DFT results

1. Ca5Cr3O13 (P63/m), (10-12) surface: r²SCAN surface energy 0.6 J/m2